formula & space group & case & functional & remark & defect formation enthalpy ΔH$_{f}$ [eV] \\
\hline
SnSi7Ge8 & Pmm2 & neutral Si vacancy (site 1 of 5), 32-atom cell, from the pure elements & PBEsol & - & 1.4 \\
Au4Ag7 & P-6m2 & neutral Au vacancy (10-fold site), 33-atom cell, Au-rich & PET-OMat-S (machine-learned potential) & - & 0.8 \\
InSb5Te9 & P3m1 & neutral Sb vacancy (site 4 of 5), 45-atom cell, from the pure elements & rVV10 & - & 1.7 \\
Sc$_{6}$RhTe$_{2}$ & P31m & neutral Sc antisite on the Te site (ScTe), 27-atom host supercell, chemical potentials taken from the elemental phases & WC & doubtful: it includes the strain energy of another functional's geometry & 3.3 \\
TiPt$_{3}$S$_{8}$ & P$\bar{3}$m1 & neutral S vacancy (VS) (site 2 of 4), 48-atom host supercell, chemical potentials taken from the elemental phases & r2SCAN+D3(BJ)-ATM & - & 2.2 \\
Ga$_{2}$AlP$_{3}$ & P3m1 & neutral Al vacancy (VAl) (site 2 of 2), 36-atom host supercell, chemical potentials taken from the elemental phases & LDA & doubtful: it includes the strain energy of another functional's geometry & 5.0 \\
CuH$_{3}$NCl & I2$_{1}$3 & neutral H vacancy (VH), 48-atom host supercell, chemical potentials taken from the elemental phases & HSE06 & doubtful: it includes the strain energy of another functional's geometry & 1.8 \\
Ga$_{8}$Te$_{3}$Se$_{5}$ & Pm & neutral Te self-interstitial (Te$_{i}$), 32-atom host supercell, chemical potentials taken from the elemental phases & MACE-MPA-0+D3(BJ) (machine-learned potential) & - & 1.9 \\
CsCl$_{2}$ & I4/mmm & neutral Cl vacancy (VCl) (6-fold site), in the chlorine-rich limit, using a cell of 30 atoms & PBEsol & - & 1.2 \\
SiGe & C2 & neutral Ge vacancy (VGe) (site 2 of 3), in the germanium-rich limit, using a cell of 30 atoms & HSE06 & doubtful: it includes the strain energy of another functional's geometry & 3.9 \\
Cd$_{5}$Zn$_{2}$S$_{7}$ & Cm & neutral Cd vacancy (VCd) (site 3 of 5), 28-atom host supercell, chemical potentials taken from the elemental phases & PBEsol & doubtful: it relaxed to a cell whose proportions differ from the given one's by over 8% & 3.9 \\
HfFeB$_{4}$ & Cmmm & neutral Fe antisite on the B site (FeB) (site 1 of 3), 24-atom host supercell, chemical potentials taken from the elemental phases & r2SCAN & - & 3.8 \\
Ag$_{2}$ZnSiTe$_{4}$ & I$\bar{4}$2m & neutral Te vacancy (VTe), 32-atom host supercell, chemical potentials taken from the elemental phases & LDA & doubtful: it includes the strain energy of another functional's geometry & 2.7 \\
Sc4InGeC2 & P-6m2 & neutral Ge-on-C antisite, 32-atom cell, from the pure elements & HSE06 & doubtful: it includes the strain energy of another functional's geometry & 2.6 \\
Cd$_{3}$Zn$_{2}$Se$_{4}$Te & Imm2 & neutral Se vacancy (VSe) (next to 3 Cd and 1 Zn), 30-atom host supercell, chemical potentials taken from the elemental phases & PBEsol & doubtful: it relaxed to a cell whose proportions differ from the given one's by over 8% & 2.5 \\
In3GaTeS3 & Pm & neutral In vacancy (next to 1 Ga, 1 S and 4 Te), 32-atom cell, from the pure elements & r2SCAN & - & 2.6 \\
MoNi3 & Pm-3n & neutral Ni vacancy, 32-atom cell, Ni-rich & HSE06 & doubtful: it includes the strain energy of another functional's geometry & 1.5 \\
BaAu$_{2}$O$_{2}$ & I4$_{1}$/amd & neutral Au vacancy (VAu), 30-atom host supercell, chemical potentials taken from the elemental phases & r2SCAN+D3(BJ)-ATM & - & 1.0 \\
Zr3Ge3N8 & Imm2 & neutral N vacancy (next to 3 Ge and 1 Zr), 28-atom cell, from the pure elements & PBEsol & - & 1.5 \\
Ga$_{5}$Al$_{2}$P$_{7}$ & R3m & neutral P vacancy (VP) (site 3 of 7), 42-atom host supercell, chemical potentials taken from the elemental phases & r2SCAN+D3(BJ)-ATM & doubtful: it includes the strain energy of another functional's geometry & 4.1 \\
HfPdSn & P63mc & neutral Pd vacancy, 36-atom cell, from the pure elements & r2SCAN+SOC & doubtful: it includes the strain energy of another functional's geometry & 1.9 \\
YZr$_{2}$Ni$_{9}$ & P4/mmm & neutral Y vacancy (VY), 48-atom host supercell, chemical potentials taken from the elemental phases & r2SCAN & - & 3.7 \\
Ga$_{3}$AlAs$_{2}$Sb$_{2}$ & P1 & neutral interstitial H atom (H$_{i}$), 32-atom host supercell, chemical potentials taken from the elemental phases & r2SCAN+D4 & doubtful: it includes the strain energy of another functional's geometry & 1.3 \\
Al$_{3}$N$_{2}$P & I$\bar{4}$m2 & neutral Al vacancy (VAl) (next to 4 N), 54-atom host supercell, chemical potentials taken from the elemental phases & BLYP+D3(BJ) & doubtful: it includes the strain energy of another functional's geometry & 5.6 \\